Relaxed structures from a DFT study of the reaction O-H* + InMe3 → O-InMe2* + CH4 (first ligand exchange) on GaAs(110), with one OH on each top Ga and one H on each top As

They can include metastable forms and reference structures, such as a clean host or a free molecule. Learned potentials proposed many of the starting structures, and made any amorphous part.

A slab (As30C3Ga30H33InO12), relaxed in r2SCAN+rVV10 with the first 42 atoms held:
109
Lattice="11.9803 0 0 0 11.2952 0 0 0 27.5" pbc="T T F"
H 0.693 4.458 6.005
H 4.683 4.457 6.003
H 8.671 4.458 6
H 0.688 10.106 6.002
H 4.677 10.106 6
H 8.676 10.107 6.001
O 3.862 4.509 6.504
O 7.853 4.507 6.505
O 11.853 4.505 6.507
O 3.858 10.156 6.505
O 7.857 10.155 6.505
O 11.848 10.156 6.504
H 2.028 2.266 6.864
H 6.022 2.264 6.863
H 10.014 2.266 6.864
H 2.027 7.912 6.863
H 6.022 7.912 6.863
H 10.016 7.911 6.863
Ga 0.007 5.607 7.942
Ga 4 5.609 7.94
Ga 7.993 5.608 7.94
Ga 0.006 11.257 7.94
Ga 3.999 11.257 7.94
Ga 7.994 11.256 7.94
As 2.003 1.36 8.065
As 5.997 1.359 8.065
As 9.991 1.36 8.066
As 2.004 7.007 8.065
As 5.997 7.007 8.065
As 9.991 7.006 8.065
Ga 1.995 2.848 10.015
Ga 5.989 2.847 10.014
Ga 9.982 2.848 10.015
As 0 4.254 9.992
As 3.993 4.253 9.988
As 7.986 4.253 9.988
Ga 1.995 8.495 10.015
Ga 5.989 8.495 10.014
Ga 9.983 8.493 10.014
As -0.001 9.901 9.988
As 3.993 9.901 9.988
As 7.987 9.9 9.988
Ga 3.997 0.003 11.995
Ga 11.972 0.01 11.981
As 1.997 1.412 12.003
As 5.994 1.413 11.976
As 9.978 1.418 11.997
Ga 0.005 5.631 12.012
Ga 3.976 5.654 11.992
Ga 7.995 5.671 11.973
As 1.99 7.072 11.993
As 5.983 7.064 12
As 9.996 7.063 11.994
Ga 7.99 11.285 12
Ga 5.988 2.92 13.886
Ga 1.995 2.799 14.02
Ga 9.977 2.832 13.991
As 0.006 4.229 14.024
As 3.963 4.261 13.998
As 8.004 4.27 13.957
Ga 1.993 8.533 13.951
Ga 5.987 8.468 14.005
Ga 9.99 8.462 13.997
As 4.01 9.91 14.012
As 7.99 9.876 14.008
As 11.962 9.902 13.97
As 6.014 1.487 15.817
As 1.993 7.072 15.886
Ga 4.09 0.025 16.025
Ga 7.931 0.009 16.002
As 1.993 1.281 15.995
As 9.979 1.343 15.954
Ga 8.001 5.557 16.027
As 5.987 6.952 15.954
As 10.002 6.962 15.953
Ga 11.948 11.179 16.048
Ga 0.058 5.6 16.071
Ga 3.935 5.619 16.054
H 6.069 2.372 17.029
H 9.977 2.263 17.144
H 10.016 7.889 17.139
H 1.994 7.962 17.098
H 1.986 2.214 17.174
H 6.005 7.853 17.16
O 7.936 4.3 17.336
O 11.721 9.908 17.314
O 7.399 10.254 17.405
O 0.179 4.503 17.501
O 3.486 4.588 17.477
H 5.46 10.159 17.536
O 4.489 10.284 17.507
H 1.091 4.49 17.822
H 4.207 4.2 17.985
H 8.08 9.992 18.031
H 8.352 4.574 18.159
H 0.169 10.116 18.155
H 4.054 2.212 18.511
H 1.403 0.073 19.112
H 1.783 9.614 19.154
H 5.629 2.019 19.319
C 4.555 1.847 19.411
C 1.931 10.576 19.651
In 4.076 11.016 19.674
H 5.31 8.625 20.196
H 4.182 2.428 20.257
H 6.516 9.921 20.305
C 5.496 9.635 20.565
H 1.509 10.511 20.655
H 5.417 9.615 21.653

A slab (As30C3Ga30H33InO12), relaxed in r2SCAN+rVV10 with the first 42 atoms held:
109
Lattice="11.9803 0 0 0 11.2952 0 0 0 27.5" pbc="T T F"
H 0.693 4.458 6.005
H 4.683 4.457 6.003
H 8.671 4.458 6
H 0.688 10.106 6.002
H 4.677 10.106 6
H 8.676 10.107 6.001
O 3.862 4.509 6.504
O 7.853 4.507 6.505
O 11.853 4.505 6.507
O 3.858 10.156 6.505
O 7.857 10.155 6.505
O 11.848 10.156 6.504
H 2.028 2.266 6.864
H 6.022 2.264 6.863
H 10.014 2.266 6.864
H 2.027 7.912 6.863
H 6.022 7.912 6.863
H 10.016 7.911 6.863
Ga 0.007 5.607 7.942
Ga 4 5.609 7.94
Ga 7.993 5.608 7.94
Ga 0.006 11.257 7.94
Ga 3.999 11.257 7.94
Ga 7.994 11.256 7.94
As 2.003 1.36 8.065
As 5.997 1.359 8.065
As 9.991 1.36 8.066
As 2.004 7.007 8.065
As 5.997 7.007 8.065
As 9.991 7.006 8.065
Ga 1.995 2.848 10.015
Ga 5.989 2.847 10.014
Ga 9.982 2.848 10.015
As 0 4.254 9.992
As 3.993 4.253 9.988
As 7.986 4.253 9.988
Ga 1.995 8.495 10.015
Ga 5.989 8.495 10.014
Ga 9.983 8.493 10.014
As -0.001 9.901 9.988
As 3.993 9.901 9.988
As 7.987 9.9 9.988
Ga 0.001 0.012 11.981
Ga 7.978 0.006 11.992
As 2.001 1.415 11.999
As 5.984 1.422 11.986
As 9.98 1.414 12
Ga -0.001 5.63 12.013
Ga 3.98 5.66 11.986
Ga 7.999 5.658 11.983
As 1.986 7.065 11.991
As 5.991 7.059 11.996
As 9.992 7.068 11.991
Ga 3.995 11.289 11.997
Ga 5.993 2.921 13.912
Ga 2.005 2.812 14.005
Ga 9.976 2.815 14.004
As 0.001 4.224 14.028
As 3.969 4.266 13.987
As 8.014 4.269 13.979
Ga 1.983 8.484 13.976
Ga 5.992 8.451 14.004
Ga 9.978 8.521 13.953
As 0.002 9.906 13.971
As 3.999 9.878 14
As 7.965 9.901 13.996
As 6.003 1.485 15.853
As 6.011 6.936 15.949
As 1.993 7.012 15.93
As 9.988 7.061 15.892
As 2.022 1.303 15.973
As 9.986 1.305 15.968
Ga 8.052 5.591 16.049
Ga 11.957 5.636 16.042
Ga 0.011 11.184 16.046
Ga 4.088 11.289 16.002
Ga 7.919 11.284 16.013
Ga 3.975 5.577 16.054
H 5.978 2.369 17.07
H 6.044 7.848 17.143
H 1.96 7.953 17.102
H 10.014 7.962 17.095
H 2.062 2.236 17.153
H 9.991 2.228 17.156
O 11.972 9.914 17.336
O 3.837 4.346 17.38
O 8.194 4.454 17.449
H 5.504 10.116 17.438
O 7.444 10.119 17.351
O 4.524 10.16 17.407
O 11.671 4.551 17.474
H 9.089 4.487 17.812
H 0.444 4.494 18.07
H 3.954 4.748 18.249
H 0.318 10.234 18.185
H 7.678 10.4 18.243
H 4.247 7.073 18.58
H 1.974 0.11 18.784
H 2.605 7.148 19.258
C 3.644 7.443 19.413
In 3.914 9.619 19.564
C 2.155 10.905 19.74
H 6.117 11.238 19.933
H 1.269 10.331 20.02
H 6.618 9.537 20.117
H 4.008 6.967 20.326
C 5.843 10.269 20.358
H 2.302 0.387 20.492
H 5.819 10.378 21.443

A slab (As30C3Ga30H33InO12), relaxed in r2SCAN+rVV10 with the first 42 atoms held:
109
Lattice="11.9803 0 0 0 11.2952 0 0 0 27.5" pbc="T T F"
H 0.693 4.458 6.005
H 4.683 4.457 6.003
H 8.671 4.458 6
H 0.688 10.106 6.002
H 4.677 10.106 6
H 8.676 10.107 6.001
O 3.862 4.509 6.504
O 7.853 4.507 6.505
O 11.853 4.505 6.507
O 3.858 10.156 6.505
O 7.857 10.155 6.505
O 11.848 10.156 6.504
H 2.028 2.266 6.864
H 6.022 2.264 6.863
H 10.014 2.266 6.864
H 2.027 7.912 6.863
H 6.022 7.912 6.863
H 10.016 7.911 6.863
Ga 0.007 5.607 7.942
Ga 4 5.609 7.94
Ga 7.993 5.608 7.94
Ga 0.006 11.257 7.94
Ga 3.999 11.257 7.94
Ga 7.994 11.256 7.94
As 2.003 1.36 8.065
As 5.997 1.359 8.065
As 9.991 1.36 8.066
As 2.004 7.007 8.065
As 5.997 7.007 8.065
As 9.991 7.006 8.065
Ga 1.995 2.848 10.015
Ga 5.989 2.847 10.014
Ga 9.982 2.848 10.015
As 0 4.254 9.992
As 3.993 4.253 9.988
As 7.986 4.253 9.988
Ga 1.995 8.495 10.015
Ga 5.989 8.495 10.014
Ga 9.983 8.493 10.014
As -0.001 9.901 9.988
As 3.993 9.901 9.988
As 7.987 9.9 9.988
Ga 3.991 0.006 11.986
Ga 7.988 0.001 11.995
As 1.993 1.411 11.993
As 5.99 1.419 11.986
As 9.982 1.414 12.001
Ga 11.979 5.634 12.007
Ga 3.983 5.662 11.983
Ga 8.004 5.659 11.985
As 1.987 7.067 11.991
As 5.993 7.062 11.993
As 9.993 7.071 11.999
Ga 11.975 11.291 11.996
Ga 5.994 2.927 13.905
Ga 2.011 2.819 13.987
Ga 9.978 2.804 14.012
As 0.001 4.214 14.005
As 3.973 4.275 13.984
As 8.017 4.268 13.985
Ga 1.993 8.485 13.978
Ga 5.986 8.496 13.973
Ga 9.983 8.476 14.001
As 3.989 9.901 13.985
As 7.985 9.895 14.002
As 11.976 9.89 14
As 6.004 1.483 15.839
As 1.978 7.002 15.922
As 5.973 7.004 15.91
As 9.973 6.979 15.95
Ga 4.073 0.023 15.98
As 2.016 1.335 15.958
As 9.985 1.302 15.986
Ga 3.976 5.608 16.047
Ga 7.955 5.596 16.05
Ga 11.973 5.573 16.037
Ga 7.918 11.277 16.02
Ga 0.031 11.198 16.066
H 2.011 2.269 17.134
H 5.952 2.352 17.065
H 1.954 7.927 17.104
H 5.999 7.883 17.128
H 10.006 7.898 17.142
H 9.968 2.241 17.162
O 7.433 10.111 17.349
O 0.109 4.361 17.382
O 4.147 4.46 17.443
O 0.067 9.947 17.378
H 5.435 10.111 17.447
O 4.46 10.193 17.399
O 7.972 4.466 17.465
H 7.133 4.482 17.939
H 3.425 4.53 18.075
H 11.617 4.622 18.179
H 0.476 10.253 18.194
H 7.646 10.394 18.246
H 3.445 7.464 19.045
H 1.589 0.584 19.074
H 3.094 1.497 19.227
H 1.829 8.134 19.352
C 2.528 0.652 19.629
In 3.767 10.141 19.594
C 2.872 8.15 19.675
H 6.255 11.288 19.924
H 6.432 9.516 20.016
C 5.819 10.367 20.323
H 2.274 0.891 20.664
H 2.912 7.77 20.698
H 5.862 10.429 21.412

A slab (As30C3Ga30H33InO12), relaxed in r2SCAN+rVV10 with the first 42 atoms held:
109
Lattice="11.9803 0 0 0 11.2952 0 0 0 27.5" pbc="T T F"
H 0.693 4.458 6.005
H 4.682 4.457 6.003
H 8.671 4.458 6
H 0.688 10.106 6.002
H 4.677 10.106 6
H 8.676 10.107 6.001
O 3.862 4.509 6.504
O 7.853 4.507 6.505
O 11.853 4.505 6.507
O 3.858 10.156 6.504
O 7.857 10.155 6.505
O 11.848 10.156 6.504
H 2.028 2.266 6.864
H 6.022 2.264 6.863
H 10.014 2.266 6.864
H 2.027 7.912 6.863
H 6.022 7.912 6.863
H 10.016 7.911 6.863
Ga 0.007 5.608 7.942
Ga 4 5.609 7.94
Ga 7.993 5.608 7.94
Ga 0.006 11.257 7.94
Ga 3.999 11.257 7.94
Ga 7.994 11.256 7.94
As 2.003 1.36 8.065
As 5.998 1.359 8.064
As 9.991 1.36 8.066
As 2.004 7.007 8.065
As 5.997 7.007 8.065
As 9.991 7.006 8.065
Ga 1.995 2.848 10.015
Ga 5.989 2.847 10.014
Ga 9.982 2.848 10.015
As 0 4.254 9.992
As 3.993 4.253 9.988
As 7.986 4.253 9.988
Ga 1.995 8.494 10.015
Ga 5.989 8.495 10.014
Ga 9.983 8.494 10.014
As -0.001 9.901 9.988
As 3.993 9.901 9.988
As 7.987 9.9 9.988
Ga 3.996 -0.001 11.993
Ga 7.982 0.002 11.995
Ga 11.978 0.011 11.982
As 1.999 1.414 11.999
As 5.988 1.421 11.986
As 9.98 1.416 12
Ga 0 5.629 12.014
Ga 3.98 5.659 11.986
Ga 7.999 5.66 11.981
As 1.986 7.066 11.99
As 5.99 7.059 11.994
As 9.993 7.068 11.993
Ga 5.992 2.92 13.911
Ga 2.004 2.812 14.005
Ga 9.98 2.817 14.006
As 0.003 4.227 14.031
As 3.969 4.266 13.989
As 8.014 4.265 13.975
Ga 1.987 8.498 13.966
Ga 5.99 8.456 13.999
Ga 9.981 8.504 13.969
As 4.002 9.886 13.993
As 7.97 9.895 14.001
As 11.977 9.905 13.973
As 6.003 1.486 15.853
As 6.008 6.94 15.942
As 1.999 7.033 15.916
As 9.992 7.035 15.914
As 2.021 1.3 15.972
As 9.985 1.309 15.969
Ga 3.968 5.587 16.05
Ga 8.039 5.581 16.043
Ga 0.008 11.184 16.049
Ga 4.089 11.29 15.999
Ga 7.919 11.284 16.015
Ga 0.002 5.636 16.053
H 5.981 2.371 17.069
H 6.051 7.85 17.137
H 10.008 7.947 17.111
H 1.97 7.968 17.094
H 2.065 2.229 17.156
H 9.989 2.231 17.158
O 11.96 9.915 17.339
O 3.788 4.37 17.386
O 8.111 4.417 17.428
H 5.501 10.115 17.435
O 7.443 10.123 17.356
O 4.521 10.159 17.404
O 11.803 4.563 17.506
H 8.938 4.504 17.914
H 0.659 4.421 17.961
H 3.912 4.78 18.25
H 0.333 10.225 18.18
H 7.668 10.413 18.247
H 4.291 7.076 18.57
H 1.958 0.109 18.818
H 2.646 7.123 19.247
C 3.681 7.434 19.403
In 3.916 9.613 19.561
C 2.131 10.861 19.752
H 6.094 11.267 19.909
H 1.251 10.257 19.989
H 6.62 9.579 20.138
H 4.052 6.961 20.316
C 5.832 10.304 20.355
H 2.246 0.31 20.542
H 5.798 10.441 21.437

A slab (As30C2Ga30H29InO12), relaxed in r2SCAN+rVV10 with the first 42 atoms held:
104
Lattice="11.9803 0 0 0 11.2952 0 0 0 27.5" pbc="T T F"
H 0.693 4.458 6.005
H 4.683 4.457 6.003
H 8.671 4.458 6
H 0.688 10.106 6.002
H 4.677 10.106 6
H 8.676 10.107 6.001
O 3.862 4.509 6.504
O 7.853 4.507 6.505
O 11.853 4.505 6.507
O 3.858 10.156 6.505
O 7.857 10.155 6.505
O 11.848 10.156 6.504
H 2.028 2.266 6.864
H 6.022 2.264 6.863
H 10.014 2.266 6.864
H 2.027 7.912 6.863
H 6.022 7.912 6.863
H 10.016 7.911 6.863
Ga 0.007 5.607 7.942
Ga 4 5.609 7.94
Ga 7.993 5.608 7.94
Ga 0.006 11.257 7.94
Ga 3.999 11.257 7.94
Ga 7.994 11.256 7.94
As 2.003 1.36 8.065
As 5.997 1.359 8.065
As 9.991 1.36 8.066
As 2.004 7.007 8.065
As 5.997 7.007 8.065
As 9.991 7.006 8.065
Ga 1.995 2.848 10.015
Ga 5.989 2.847 10.014
Ga 9.982 2.848 10.015
As 0 4.254 9.992
As 3.993 4.253 9.988
As 7.986 4.253 9.988
Ga 1.995 8.495 10.015
Ga 5.989 8.495 10.014
Ga 9.983 8.493 10.014
As -0.001 9.901 9.988
As 3.993 9.901 9.988
As 7.987 9.9 9.988
Ga 0 0 11.993
Ga 7.988 0.001 11.993
As 1.996 1.412 11.998
As 5.988 1.412 11.98
As 9.984 1.416 11.995
Ga 0.007 5.64 12.005
Ga 3.981 5.653 11.988
Ga 7.99 5.661 11.986
As 1.992 7.07 11.995
As 5.986 7.062 11.989
As 9.99 7.064 11.996
Ga 3.989 11.291 11.999
Ga 5.99 2.883 13.921
Ga 2.002 2.797 14.01
Ga 9.978 2.856 13.968
As 0.015 4.233 14.011
As 3.975 4.246 13.982
As 7.992 4.272 13.989
Ga 2.009 8.5 13.976
Ga 5.971 8.489 13.968
Ga 9.991 8.494 13.976
As 0.002 9.898 13.999
As 3.994 9.915 14.017
As 7.979 9.89 14
As 5.951 1.438 15.867
As 9.981 1.366 15.917
As 2.001 7.002 15.922
As 5.975 6.996 15.907
As 9.981 6.998 15.92
Ga 7.931 0.057 15.962
As 2.029 1.292 15.978
Ga 0.003 5.602 16.049
Ga 3.989 5.589 16.032
Ga 7.972 5.608 16.053
Ga 4.063 11.175 16.146
Ga 11.971 11.244 16.05
H 9.935 2.269 17.121
H 6.023 2.361 17.05
H 2.035 7.902 17.129
H 5.921 7.913 17.095
H 10.027 7.903 17.124
H 1.953 2.227 17.158
O 0.12 4.517 17.499
O 4.117 4.48 17.464
O 8.117 4.508 17.488
O 4.345 10.058 17.481
O 11.713 10.12 17.459
O 7.703 10.314 17.499
H 8.529 9.995 17.879
H 3.306 4.458 17.983
H 7.306 4.473 18.008
H 11.271 4.47 17.986
H 0.486 10.082 18.055
In 5.845 10.259 18.902
H 5.087 1.575 19.234
H 6.856 1.466 19.311
H 7.096 7.867 19.364
H 5.344 7.645 19.494
C 5.923 0.998 19.632
C 6.174 8.302 19.756
H 5.881 1.027 20.721
H 6.253 8.35 20.842

A slab (As30C2Ga30H29InO12), relaxed in r2SCAN+rVV10 with the first 42 atoms held:
104
Lattice="11.9803 0 0 0 11.2952 0 0 0 27.5" pbc="T T F"
H 0.693 4.458 6.005
H 4.683 4.457 6.003
H 8.671 4.458 6
H 0.688 10.106 6.002
H 4.677 10.106 6
H 8.676 10.107 6.001
O 3.862 4.509 6.504
O 7.853 4.507 6.505
O 11.853 4.505 6.507
O 3.858 10.156 6.505
O 7.857 10.155 6.505
O 11.848 10.156 6.504
H 2.028 2.266 6.864
H 6.022 2.264 6.863
H 10.014 2.266 6.864
H 2.027 7.912 6.863
H 6.022 7.912 6.863
H 10.016 7.911 6.863
Ga 0.007 5.607 7.942
Ga 4 5.609 7.94
Ga 7.993 5.608 7.94
Ga 0.006 11.257 7.94
Ga 3.999 11.257 7.94
Ga 7.994 11.256 7.94
As 2.003 1.36 8.065
As 5.997 1.359 8.065
As 9.991 1.36 8.066
As 2.004 7.007 8.065
As 5.997 7.007 8.065
As 9.991 7.006 8.065
Ga 1.995 2.848 10.015
Ga 5.989 2.847 10.014
Ga 9.982 2.848 10.015
As 0 4.254 9.992
As 3.993 4.253 9.988
As 7.986 4.253 9.988
Ga 1.995 8.495 10.015
Ga 5.989 8.495 10.014
Ga 9.983 8.493 10.014
As -0.001 9.901 9.988
As 3.993 9.901 9.988
As 7.987 9.9 9.988
Ga 0 0 11.992
Ga 7.987 0 11.995
As 1.996 1.412 11.998
As 5.989 1.412 11.981
As 9.983 1.416 11.996
Ga 0.007 5.64 12.005
Ga 3.982 5.652 11.989
Ga 7.991 5.66 11.985
As 1.993 7.07 11.995
As 5.986 7.061 11.988
As 9.99 7.065 11.996
Ga 3.99 11.292 11.998
Ga 5.992 2.882 13.923
Ga 2.005 2.798 14.01
Ga 9.981 2.855 13.969
As 0.016 4.233 14.012
As 3.976 4.247 13.985
As 7.994 4.271 13.987
Ga 2.006 8.503 13.973
Ga 5.965 8.487 13.969
Ga 9.987 8.495 13.976
As 0 9.899 13.998
As 3.994 9.916 14.014
As 7.977 9.888 14.004
As 5.957 1.44 15.871
As 9.989 1.364 15.919
As 2.012 7.007 15.918
As 5.985 6.992 15.908
As 9.993 6.997 15.921
Ga 7.935 0.058 15.967
As 2.037 1.29 15.976
Ga 0.017 5.605 16.05
Ga 3.998 5.59 16.035
Ga 7.986 5.607 16.049
Ga 11.978 11.242 16.05
Ga 4.068 11.172 16.144
H 9.985 2.265 17.124
H 6.074 2.365 17.05
H 2.049 7.905 17.126
H 5.933 7.912 17.094
H 10.041 7.901 17.126
H 2.004 2.222 17.16
O 3.845 4.486 17.468
O 7.872 4.499 17.481
O 11.866 4.53 17.505
O 4.345 10.045 17.471
O 11.721 10.12 17.459
O 7.697 10.33 17.512
H 8.515 9.975 17.877
H 0.728 4.442 17.964
H 4.647 4.455 18
H 8.689 4.473 17.99
H 0.503 10.065 18.043
In 5.834 10.254 18.903
H 4.982 1.528 19.253
H 6.756 1.505 19.303
H 7.062 7.838 19.322
H 5.315 7.66 19.537
C 5.852 0.993 19.637
C 6.172 8.297 19.755
H 5.824 1.018 20.727
H 6.304 8.35 20.836

A slab (As30C2Ga30H29InO12), relaxed in r2SCAN+rVV10 with the first 42 atoms held:
104
Lattice="11.9803 0 0 0 11.2952 0 0 0 27.5" pbc="T T F"
H 0.693 4.458 6.005
H 4.683 4.457 6.003
H 8.671 4.458 6
H 0.688 10.106 6.002
H 4.677 10.106 6
H 8.676 10.107 6.001
O 3.862 4.509 6.504
O 7.853 4.507 6.505
O 11.853 4.505 6.507
O 3.858 10.156 6.505
O 7.857 10.155 6.505
O 11.848 10.156 6.504
H 2.028 2.266 6.864
H 6.022 2.264 6.863
H 10.014 2.266 6.864
H 2.027 7.912 6.863
H 6.022 7.912 6.863
H 10.016 7.911 6.863
Ga 0.007 5.607 7.942
Ga 4 5.609 7.94
Ga 7.993 5.608 7.94
Ga 0.006 11.257 7.94
Ga 3.999 11.257 7.94
Ga 7.994 11.256 7.94
As 2.003 1.36 8.065
As 5.997 1.359 8.065
As 9.991 1.36 8.066
As 2.004 7.007 8.065
As 5.997 7.007 8.065
As 9.991 7.006 8.065
Ga 1.995 2.848 10.015
Ga 5.989 2.847 10.014
Ga 9.982 2.848 10.015
As 0 4.254 9.992
As 3.993 4.253 9.988
As 7.986 4.253 9.988
Ga 1.995 8.495 10.015
Ga 5.989 8.495 10.014
Ga 9.983 8.493 10.014
As -0.001 9.901 9.988
As 3.993 9.901 9.988
As 7.987 9.9 9.988
Ga 3.991 0 11.995
Ga 11.979 -0.001 11.994
As 1.995 1.412 11.998
As 5.991 1.41 11.979
As 9.984 1.416 11.995
Ga 0.007 5.639 12.007
Ga 3.981 5.652 11.989
Ga 7.99 5.663 11.982
As 1.992 7.07 11.993
As 5.986 7.062 11.989
As 9.991 7.065 11.998
Ga 7.99 11.292 11.998
Ga 5.988 2.879 13.919
Ga 2.003 2.796 14.012
Ga 9.983 2.855 13.969
As 0.017 4.235 14.016
As 3.975 4.246 13.984
As 7.992 4.264 13.976
Ga 2.008 8.515 13.963
Ga 5.967 8.488 13.971
Ga 9.991 8.484 13.988
As 3.998 9.921 14.009
As 7.981 9.885 14.01
As 11.977 9.902 14.003
As 5.956 1.439 15.868
As 9.986 1.374 15.922
As 2.017 7.025 15.903
As 5.99 6.987 15.908
As 9.997 6.977 15.935
Ga 7.937 0.062 15.968
As 2.035 1.288 15.979
Ga 3.992 5.597 16.03
Ga 7.986 5.584 16.036
Ga 0.039 5.604 16.058
Ga 4.067 11.171 16.141
Ga 11.969 11.25 16.057
H 6.077 2.368 17.045
H 9.973 2.285 17.12
H 2.065 7.917 17.115
H 5.941 7.905 17.096
H 10.028 7.887 17.135
H 2.004 2.222 17.161
O 7.87 4.407 17.415
O 0.003 4.533 17.519
O 3.785 4.513 17.472
O 4.353 10.04 17.464
O 11.685 10.142 17.472
O 7.705 10.335 17.515
H 0.874 4.468 17.925
H 8.532 10.023 17.9
H 4.596 4.404 17.979
H 0.488 10.011 18.016
H 8.507 4.581 18.115
In 5.836 10.258 18.9
H 4.971 1.528 19.24
H 6.745 1.513 19.296
H 7.09 7.862 19.323
H 5.345 7.656 19.54
C 5.843 0.998 19.629
C 6.193 8.306 19.757
H 5.81 1.028 20.719
H 6.324 8.363 20.837

A slab (As30C2Ga30H29InO12), relaxed in r2SCAN+rVV10 with the first 42 atoms held:
104
Lattice="11.9803 0 0 0 11.2952 0 0 0 27.5" pbc="T T F"
H 0.693 4.458 6.005
H 4.682 4.457 6.003
H 8.671 4.458 6
H 0.688 10.106 6.002
H 4.677 10.106 6
H 8.676 10.107 6.001
O 3.862 4.509 6.504
O 7.853 4.507 6.505
O 11.853 4.505 6.507
O 3.858 10.156 6.504
O 7.857 10.155 6.505
O 11.848 10.156 6.504
H 2.028 2.266 6.864
H 6.022 2.264 6.863
H 10.014 2.266 6.864
H 2.027 7.912 6.863
H 6.022 7.912 6.863
H 10.016 7.911 6.863
Ga 0.007 5.608 7.942
Ga 4 5.609 7.94
Ga 7.993 5.608 7.94
Ga 0.006 11.257 7.94
Ga 3.999 11.257 7.94
Ga 7.994 11.256 7.94
As 2.003 1.36 8.065
As 5.998 1.359 8.064
As 9.991 1.36 8.066
As 2.004 7.007 8.065
As 5.997 7.007 8.065
As 9.991 7.006 8.065
Ga 1.995 2.848 10.015
Ga 5.989 2.847 10.014
Ga 9.982 2.848 10.015
As 0 4.254 9.992
As 3.993 4.253 9.988
As 7.986 4.253 9.988
Ga 1.995 8.494 10.015
Ga 5.989 8.495 10.014
Ga 9.983 8.494 10.014
As -0.001 9.901 9.988
As 3.993 9.901 9.988
As 7.987 9.9 9.988
Ga 3.992 0.003 11.992
Ga 11.978 0.002 11.992
As 1.995 1.417 11.996
As 5.992 1.412 11.98
As 9.983 1.413 11.998
Ga 11.972 5.64 12.006
Ga 3.988 5.66 11.986
Ga 7.997 5.654 11.987
As 1.989 7.065 11.995
As 5.993 7.062 11.989
As 9.987 7.07 11.996
Ga 7.99 11.29 12
Ga 5.988 2.883 13.921
Ga 9.977 2.799 14.01
Ga 1.999 2.856 13.97
As 8.004 4.246 13.98
As 11.965 4.235 14.014
As 3.986 4.273 13.991
Ga 1.989 8.499 13.971
Ga 6.009 8.489 13.97
Ga 9.969 8.496 13.98
As 4.001 9.892 13.999
As 7.985 9.914 14.018
As 11.975 9.898 13.996
As 1.994 1.363 15.918
As 6.028 1.438 15.866
As 1.997 7.006 15.914
As 6.005 6.993 15.909
As 9.978 7 15.928
Ga 4.048 0.058 15.962
As 9.949 1.296 15.978
Ga 7.991 5.583 16.029
Ga 0.001 11.239 16.047
Ga 0 5.606 16.054
Ga 4.001 5.614 16.052
Ga 7.918 11.175 16.147
H 5.959 2.361 17.05
H 2.041 2.267 17.121
H 1.951 7.91 17.119
H 6.06 7.911 17.097
H 9.943 7.903 17.131
H 10.024 2.232 17.156
O 7.866 4.451 17.444
O 0.239 10.092 17.44
O 3.828 4.523 17.493
O 11.892 4.528 17.509
O 7.639 10.059 17.483
O 4.285 10.32 17.5
H 3.467 9.961 17.862
H 0.758 4.469 17.965
H 4.642 4.451 18.002
H 8.637 4.493 18.02
H 11.511 10.132 18.089
In 6.139 10.265 18.903
H 6.897 1.583 19.222
H 5.129 1.47 19.327
H 4.879 7.877 19.364
H 6.63 7.651 19.506
C 6.068 1.005 19.632
C 5.799 8.311 19.761
H 6.128 1.033 20.72
H 5.714 8.363 20.846

A slab (As30C2Ga30H29InO12), relaxed in r2SCAN+rVV10 with the first 42 atoms held:
104
Lattice="11.9803 0 0 0 11.2952 0 0 0 27.5" pbc="T T F"
H 0.693 4.458 6.005
H 4.683 4.457 6.003
H 8.671 4.458 6
H 0.688 10.106 6.002
H 4.677 10.106 6
H 8.676 10.107 6.001
O 3.862 4.509 6.504
O 7.853 4.507 6.505
O 11.853 4.505 6.507
O 3.858 10.156 6.505
O 7.857 10.155 6.505
O 11.848 10.156 6.504
H 2.028 2.266 6.864
H 6.022 2.264 6.863
H 10.014 2.266 6.864
H 2.027 7.912 6.863
H 6.022 7.912 6.863
H 10.016 7.911 6.863
Ga 0.007 5.607 7.942
Ga 4 5.609 7.94
Ga 7.993 5.608 7.94
Ga 0.006 11.257 7.94
Ga 3.999 11.257 7.94
Ga 7.994 11.256 7.94
As 2.003 1.36 8.065
As 5.997 1.359 8.065
As 9.991 1.36 8.066
As 2.004 7.007 8.065
As 5.997 7.007 8.065
As 9.991 7.006 8.065
Ga 1.995 2.848 10.015
Ga 5.989 2.847 10.014
Ga 9.982 2.848 10.015
As 0 4.254 9.992
As 3.993 4.253 9.988
As 7.986 4.253 9.988
Ga 1.995 8.495 10.015
Ga 5.989 8.495 10.014
Ga 9.983 8.493 10.014
As -0.001 9.901 9.988
As 3.993 9.901 9.988
As 7.987 9.9 9.988
Ga -0.001 0.001 11.992
Ga 3.993 0.003 11.994
As 1.996 1.416 11.994
As 5.992 1.413 11.981
As 9.985 1.413 11.998
Ga 11.971 5.638 12.007
Ga 3.99 5.66 11.986
Ga 7.998 5.652 11.988
As 1.989 7.062 11.995
As 5.993 7.063 11.99
As 9.987 7.07 11.995
Ga 7.99 11.292 11.997
Ga 5.989 2.885 13.922
Ga 9.978 2.792 14.015
Ga 2.001 2.858 13.967
As 8.006 4.244 13.981
As 11.964 4.233 14.015
As 3.987 4.274 13.99
Ga 1.992 8.494 13.974
Ga 6.01 8.488 13.969
Ga 9.971 8.498 13.977
As -0.001 9.896 13.996
As 4.002 9.889 14
As 7.986 9.913 14.013
As 1.993 1.365 15.912
As 6.024 1.437 15.867
As 1.999 7 15.917
As 6.007 6.995 15.907
As 9.978 7.004 15.924
Ga 4.044 0.057 15.962
As 9.947 1.287 15.984
Ga 7.992 5.585 16.029
Ga 0.004 11.236 16.046
Ga 4.006 5.612 16.054
Ga 11.976 5.608 16.052
Ga 7.909 11.168 16.141
H 2.04 2.266 17.117
H 5.962 2.358 17.053
H 1.952 7.908 17.119
H 6.07 7.917 17.091
H 9.946 7.905 17.13
H 10.024 2.225 17.161
O 0.263 10.085 17.433
O 3.85 4.518 17.494
O 7.869 4.463 17.452
O 11.867 4.53 17.507
O 7.612 10.042 17.465
O 4.267 10.323 17.503
H 3.442 9.986 17.869
H 0.727 4.462 17.973
H 4.667 4.456 18
H 8.658 4.478 18.002
H 11.565 10.143 18.111
In 6.125 10.253 18.899
H 6.922 1.558 19.218
H 5.155 1.473 19.343
H 4.856 7.865 19.346
H 6.606 7.637 19.502
C 6.089 0.991 19.635
C 5.774 8.298 19.75
H 6.16 1.013 20.723
H 5.68 8.348 20.834
